DFT results

Within RPBE ΔSCF on r2SCAN+rVV10 geometries, a surface Mo atom (bonded to 10 Mo, and to C of the adsorbate; level with the adsorbate-free surface's top heavy atom; one of 2 alike) beside the adsorbed product of the step ZnEt2 → ZnEt* + Et* on bare Mo(110) (coverage 0.89 per nm²) (remark: its lab check passed, but had no case like this; the product may have lower forms) is found to have a Mo 3d5/2 core-electron binding energy (CEBE) from E_F on a scale anchored to one measured line of 227.73 eV and a Mo 3d5/2 relative binding energy (substrate line set to zero) of -0.17 eV. the reaction O2* → 2 O* on Ru(0001) precovered with 2.0 tmm per nm² (1.02 nm² cell, tmm: trimethylenemethane) was studied in RPBE//rev-vdW-DF2 (remark: any barrier to entering the layer is left out; no saddle, as the path falls straight to the products; the top lies below the separated reactants or products), where its maximum energy along the proposed reaction path, relative to the gas-phase reactant equals -1.57 eV. Within r2SCAN+rVV10 on rescaled rev-vdW-DF2 geometries, iodine incorporated substitutionally at one lattice site 4.0 Å into ferromagnetic nickel from its (111) surface (remark: the same calculation in rev-vdW-DF2 missed its lab check on pure metals) is found to have a formation energy of substitutional I on the Ni site, with μ_I from gas-phase HI − ½ H₂ and μ_Ni from ferromagnetic bulk Ni of 2.69 eV. Within PBEsol on rescaled r2SCAN geometries, a freestanding 4.04-nm-thick (110)-oriented thin film of W [Im3̄m] (18 atomic layers, 300 K, current along [1-1-1]) (remark: not checked against measurements) is found to have a ballistic electrical conductance per unit transverse length of 51.1 G₀/nm, a ballistic Landauer conductance per cross-sectional area G/A of 0.985 ×10¹⁵ S/m², a ballistic conductance per unit area normalised by its bulk value of 1.03 and a σ/σ_bulk in the constant relaxation time approximation with τ = τ_bulk of 0.924. The point defect Au_Si in diamond cubic Si [Fd3̄m] (net spin 1 μB at charge 0 and 0 μB at charge -1) was studied in HISS + one-dimensional multiphonon theory with HSE06 coupling (remark: the spin is unsure; a lower electronic state was found; from an extrapolated curve; other routes probably dominate; such values missed their lab check badly, and real capture can be far faster), where its direct multiphonon hole capture cross-section at room temperature, charge state -1 equals 9.7e-21 cm². a free-standing (101) film of 6 cation layers cut from polar orthorhombic (Pmn21) HfO2 (indexed on a 3.4 × 5.1 × 3.8 Å cell, with 1 × (OH⁻ added on the positive face and H⁺ added on the negative face) per 26 Å² cell, faces named by its polarization as cut) was studied in r2SCAN on r2SCAN+rVV10 geometries (remark: not checked against measurements; the film left that phase as it relaxed, and what it became depends on the search), where its slab energy in excess of the bulk crystal and free H₂O at 0 K, divided by the total area of both surfaces equals 1.350 J/m^2 and its energy measured from the monoclinic (P21/c) bulk and a reservoir of free H₂O at 0 K equals 492.2 meV per cation. One NH3 molecule in fluorosilicate glass (SiOF) with 7% F (modelled as Si36F8O68) (at one cell's bottleneck, in a ring of 8 Si and 8 O atoms, centred 1.71 Å from the nearest atom of the undisturbed glass, closest contact H to O 2.15 Å) was studied in transition-state theory on r2SCAN+rVV10 (remark: not checked against measurements; the glass is a bond-switching model; may hold only below about 10^5 Pa; a lower path may be missing; uncertain by an order of magnitude or more; a real film may be far more permeable), where its decimal logarithm of the permeability P (mol m⁻¹ s⁻¹ Pa⁻¹) of that simulation cell in the dilute-gas limit at 25 °C equals -24.7. Within r²SCAN, an O atom (bonded to 3 Ga; 2.97 Å from the defect) at an O vacancy holding two H (charge +2; as one H on metal and a hydroxyl; the missing O was bonded to 1 Ga and 2 Zn; nearest metals Ga at 1.8 Å, Zn at 2.5 Å, Zn at 2.8 Å, In at 3.1 Å and Ga at 3.7 Å) in low-density amorphous InGaZnO₄ (4.75 g/cm³) (remark: not checked against measurements; a learned potential made the glass; without the cell's charged background, about 0.2 eV higher per unit of positive charge; with the core hole its sign may differ) is found to have a ΔE_B(O 1s, initial state) with respect to the pristine-film O average of 0.64 eV and a ΔE_B(O 1s, initial state) with respect to the same site in the defect-free cell of 0.31 eV. Within scalar-relativistic r2SCAN, an isolated pair of neutral Cu atoms (lowest electronic state found) is found to have a relative energy E_rel of the second-lowest vs. the lowest electronic configuration found at 0.25 Å of 0.41 eV, a relative energy E_rel of the second-lowest vs. the lowest electronic configuration found at 0.7 Å of 0.41 eV, a relative energy E_rel of the second-lowest vs. the lowest electronic configuration found at 0.8 Å of 0.91 eV, a relative energy E_rel of the second-lowest vs. the lowest electronic configuration found at 0.9 Å of 0.58 eV, a relative energy E_rel of the second-lowest vs. the lowest electronic configuration found at 1 Å of 0.06 eV and a relative energy E_rel of the second-lowest vs. the lowest electronic configuration found at 1.1 Å of 0.12 eV. Within LAK with a full core hole on r2SCAN geometries, an O atom (of a hydroxyl; neighbours Ga at 1.96 Å (which has 5 O), In at 2.09 Å (6 O); H at 1.008 Å; 1.01 Å from the defect) at interstitial H (charge +1; as a hydroxyl; nearest metals Ga at 2.5 Å, Ga at 2.7 Å, In at 2.7 Å, In at 2.7 Å and Ga at 2.8 Å) in amorphous In-Ga oxide (In:Ga = 1:1) (1 eV broadening, energy scale calibrated to ZnO's measured peak) (remark: such values missed their lab check; a learned potential made the glass) is found to have an O K-edge absorption onset at a cross section of 0.25 Mb of 533.24 eV, an O K-edge XAS intensity-weighted average energy (IWAE, 528–548 eV) of 539.75 eV, an oxygen K-edge absorption peak energy (1st of 2 peaks) of 534.8 eV and a position of the 2nd of 2 oxygen K-edge absorption peaks of 539.6 eV. An O atom (of a hydroxyl; neighbours Ga at 1.87 Å (which has 4 O), In at 2.21 Å (6 O), Zn at 2.30 Å (5 O); H at 0.977 Å; 0.98 Å from the defect) at interstitial H (charge +1; as a hydroxyl; nearest metals Ga at 2.4 Å, Zn at 2.7 Å, In at 2.7 Å, Ga at 2.8 Å and In at 3.0 Å) in In-Ga-Zn oxide (amorphous, 1:2:1 metal atomic ratio) was studied in r2SCAN with a full core hole (remark: such values missed their lab check; a learned potential made the glass), where its O K-edge XANES onset shift (same atom, with defect minus without) equals 2.29 eV and its O K-edge absorption centroid shift relative to the same atom without the defect equals 0.85 eV. The reaction Si-O + H2O → Si-OH + H-O of one molecule with one Si-O bond in amorphous Y2Si2O7 (at one 1.62 Å bond picked as typical, with the attacked Si bonded to 4 O, and the leaving O to 1 Si and 2 Y at angles of 96° and 122° to the bond, in the product) was studied in r2SCAN+rVV10 (remark: a learned potential made the glass; other bonds change too; the molecule splits at another bond first; the attacked bond doesn't fully break), where its q_Bader(attacked Si) equals 3.23 e, its QTAIM charge of the leaving O atom equals -1.46 e, its q_Bader(O of the molecule) equals -1.46 e and its Bader charge q(H) of the transferred atom equals 0.65 e. Within HSE, the N_O–Hᵢ pair in beta-Ga₂O₃ [C2/m] (charge +1, spin 1/2, on the O site with 3 Ga at a mean 1.87 Å, about C1 symmetry, nucleus: O with 3 Ga at 1.84 to 1.94 Å, 2.95 Å from the atom with the most spin) (remark: this charge is never the stable one) is found to have a principal component of A(¹⁷O) with the smallest absolute value of -0.38 MHz, an intermediate-magnitude principal value of the ¹⁷O hyperfine tensor of -0.39 MHz, an oxygen-17 hyperfine interaction tensor eigenvalue farthest from zero of -13.3 MHz and an A_iso^core(¹⁷O) of 3.40 MHz. CH₃CH₂CH(a) → CH₃CH₂C(a) + H(a) on the Rh(211) facet was studied in RPBE//rev-vdW-DF2 (remark: not checked against measurements), where its ΔE of reaction with adsorbates at infinite separation equals -0.48 eV. A Zn atom (bonded to 5 O; 3.45 Å from the defect) at interstitial H (charge -1; as H on metal; nearest metals Zn at 1.6 Å, Ga at 1.8 Å, In at 3.0 Å, In at 3.2 Å and Zn at 3.3 Å) in In-Ga-Zn oxide (amorphous, 2:1:1 metal atomic ratio) was studied in r²SCAN (remark: such values missed their lab check; a learned potential made the glass; usually not the lowest form at this charge), where its QCC C_Q for Zn-67 equals -23.6 MHz and its quadrupolar asymmetry parameter η_Q equals 0.35. Within HSE, free-standing 2H-MoSe₂ monolayer with As at the Se site (remark: such values missed their lab check) is found to have a transition level ε(0/-) measured from the VBM of 0.54 eV, a transition level ε(0/-) measured down from the CBM of 1.44 eV and a vacuum-aligned ε(0/-1) of -5.19 eV. Within HSE06 on r2SCAN geometries, an O atom (bonded to 2 In, 1 Ga and 1 Zn; 3.84 Å from the defect) at an O vacancy holding two H (charge 0; as two H on metals; the missing O was bonded to 3 In and 1 Ga; nearest metals In at 2.2 Å, In at 2.2 Å, In at 2.2 Å, Ga at 2.3 Å and In at 3.1 Å) in In-Ga-Zn oxide (amorphous, 4:1:1 metal atomic ratio) (remark: such values missed their lab check; a learned potential made the glass) is found to have a ¹⁷O C_Q of -2.11 MHz. Within RPBE//rev-vdW-DF2, the reaction cyclo[CH(SiCl2)CHCHCHCH]* → (Cp)* + SiCl2* on Ni/Si-terminated NiSi(010) (axes b < a < c) is found to have a forward barrier E_a,fwd, referenced to the adsorbed reactant of 0.95 eV. Within transition-state theory on r2SCAN+rVV10, (diisopropylamino)silane adsorbed on methylated amorphous SiO₂ with 2.8 Si-CH₃/nm² and 1.4 OH/nm² (model of SiOCH) (1.45 nm² cell) (remark: not checked against measurements; one patch of a glass that a learned potential made; the slab may have a lower form) is found to have an Arrhenius parameter E_a of molecular desorption at 250 °C of 0.66 eV, a lg(A/s⁻¹) for desorption of the undissociated molecule, T = 250 °C of 18.7, a log10 k_des (k_des in s⁻¹) for desorption of the intact molecule at 150 °C of 10.8 and a log10 k_des (k_des in s⁻¹) for desorption of the intact molecule at 250 °C of 12.4. Within r²SCAN, hydrogen interstitial (H_i) in a-In-Ga-Zn-O with In:Ga:Zn = 4:2:3 (remark: a learned potential made the glass; not checked against measurements; some of its traps are shallow in r2SCAN, and may ionise in a larger cell) is found to have a SD over sites of E(OH beside 2 trapped e⁻) − E(hydride) at q = -1 of 0.35 eV. aqueous [Sn(SO4)(OH)2(H2O)3] (octahedral, singlet, ligand bound by 1 sulfuryl O; ligand, in any protonation state: sulfate) was studied in B3LYP-D4/C-PCM with 12 explicit outer waters, where its mean bond length from Sn to the ligand's sulfuryl O equals 2.082 Å, its mean Sn–O(hydroxo) distance equals 2.021 Å, its ⟨r(Sn–OH2)⟩ equals 2.140 Å, its number of hydrogen bonds donated to outer-sphere water molecules equals 4 and its number of hydrogen bonds accepted from outer-sphere water molecules equals 6. Within RPBE, the Σ19 (331)[1-10] symmetric tilt grain boundary in rock-salt TiN (remark: not checked against measurements) is found to have a grain boundary energy per unit area of 1.956 J/m^2. Within r²SCAN, gadolinium-doped Hf₀.₅Zr₀.₅O₂, monoclinic P21/c polymorph, 6.25% cation-site substitution, 1.56% of O sites vacant as compensation (clamped to the polar phase's (001) plane at +2% biaxial strain, in its own lowest orientation, one quasi-random Hf15Zr15Gd2O63 cell) (remark: not checked against measurements) is found to have a shortest axis of the pseudocubic unit cell of 5.172 Å, an intermediate-length cell edge in the pseudocubic setting of 5.181 Å and a longest pseudocubic lattice parameter of 5.390 Å. Al–Y co-doped polar o-phase Hf₀.₅Zr₀.₅O₂ (Pca2_1) with Al on 3.12% and Y on 3.12% of cation sites, compensated by vacancies on 1.56% of O sites (stress-free, one quasi-random Hf15Zr15AlYO63 cell) was studied in r²SCAN (remark: not checked against measurements), where its ε_∞ (mean) equals 4.76. Within DD-PBE0, interstitial H in amorphous In-Ga oxide (In:Ga = 2:1) (180-atom sample no. 2, Fermi level at the conduction band minimum, against ½H2) (remark: a learned potential made the glass; not checked against measurements; includes a lasting rearrangement of the glass) is found to have a ΔE_f of OH adjacent to two trapped electrons at its lowest-energy site (q = -1) of 0.31 eV. dissociation of adsorbed AlH₂(N(CH₃)₂) into adsorbed AlH₂ and adsorbed N(CH₃)₂ on Al/Ir-terminated IrAl(110) was studied in harmonic transition-state theory on rev-vdW-DF2 (remark: this method missed its lab check on barriers), where its common logarithm of the reaction probability per molecule striking the surface from the gas at 300 °C equals 0.0. an isolated pair of neutral He and Cd atoms (lowest electronic state found, head-on collision, by centre-of-mass energy) was studied in scalar-relativistic CCSD(T) (remark: not checked against measurements), where its closest-approach distance at 1 eV equals 1.954 Å, its closest-approach distance at 3 eV equals 1.559 Å, its closest-approach distance at 10 eV equals 1.200 Å, its closest-approach distance at 30 eV equals 0.925 Å, its closest-approach distance at 100 eV equals 0.649 Å and its closest-approach distance at 300 eV equals 0.4484 Å. Within DLPNO-CCSD(T)/CBS//B3LYP-D4 plus ωB97M-V/SMD solvation, the aqueous-phase F⁻ attack that cleaves the Si–N bond of the SiN_x model cluster SiF₃-NHSiH₃ (3 further explicit waters, etchant at 1 mol/L, associative path) (remark: this method missed its lab check; ωB97M-V's Si-N barriers are far below those from measured etch rates) is found to have a ΔG‡(25 °C, largest rise from reactants or any earlier minimum) of 58.1 kJ/mol and a base-10 logarithm of the per-bond Eyring rate in s⁻¹ at 25 °C and an etchant concentration of 1 mol L⁻¹ of 2.6. the gas-phase dissociative electron attachment e⁻ + SnMe2(NH2)2 → SnMe(NH2)2 + CH3⁻ was studied in PBE0-D3(BJ)//ωB97X-D3(BJ) (remark: not checked against measurements), where its thermochemical threshold at 0 K equals 2.79 eV. An O atom (bonded to 1 Si at 1.64 Å and 1 Hf at 1.96 Å with an angle of 128°; 2.0 Å into the amorphous SiO2 from the SiO2/HfO2 interface nearest the channel's upper face) in a stack of HfO₂ on Si(001) with an interfacial SiO₂ layer was studied in PBEsol ΔSCF on HSE06 geometries (remark: atoms' shifts narrowly missed their lab check; one small model of the interface; a final state kept from drawing electrons into an empty level), where its ΔE_B(O 1s) relative to the average inside the amorphous SiO₂ on the upper channel face equals -0.66 eV, its ΔE_init(O 1s) relative to the mean binding energy inside the a-SiO₂ on the channel's upper face equals -0.14 eV and its screening contribution to the O 1s binding-energy shift, referenced to the average inside the amorphous SiO₂ on top of the channel equals -0.52 eV. Within r2SCAN+rVV10//rev-vdW-DF2, atomic carbon adsorbed on iridium (111) with carbon preadsorbed at 3.9 atoms/nm² (1.03 nm² cell) (remark: the same calculation in rev-vdW-DF2 missed its lab check on clean surfaces; the search may have missed a lower arrangement of the layer) is found to have a ΔE_form (ref. CH₄(g) and H₂(g)) of 2.27 eV and a weakening of adsorption relative to the clean surface (positive if weaker) of 0.87 eV. an isolated Cu adatom on Cu(100) with 0.25 ML of Ni substituted into the surface layer was studied in transition-state theory on RPBE with r2SCAN+rVV10's prefactor (remark: not checked against measurements; the added element's arrangement is assumed), where its site-to-site jump frequency per path along the easiest direction at 25 °C equals 120 s⁻¹, its site-to-site jump frequency per path along the easiest direction at 100 °C equals 16000 s⁻¹, its site-to-site jump frequency per path along the easiest direction at 250 °C equals 4e+06 s⁻¹ and its site-to-site jump frequency per path along the easiest direction at 400 °C equals 8.6e+07 s⁻¹.